SCAN+rVV10 gives a neutral Se-on-Sn antisite (site 1 of 4) in ZrSn4S2Se8 (P3m1) (45-atom cell, from the pure elements) (remark: doubtful: it includes the strain energy of another functional's geometry) a formation energy E_f of 1.93 eV.
HSE06 predicts that V_{Ni} (q = 0) (site 1 of 2) in Ni2CoW (I-4m2) (32-atom cell, chemical potentials of the pure elements) (remark: doubtful: it includes the strain energy of another functional's geometry) has a formation energy E_f of 1.65 eV.
HSE06+D3(BJ) gives Hf_{Sn} (q = 0) (site 1 of 3) in Sn3HfS4Se4 (P3m1) (36-atom cell, chemical potentials of the pure elements) (remark: doubtful: it includes the strain energy of another functional's geometry) a formation energy E_f of -3.06 eV.
PBEsol predicts that V_{Ti} (q = 0) in AlNiPdTi (F-43m) (32-atom cell, chemical potentials of the pure elements) has a formation energy E_f of 1.41 eV.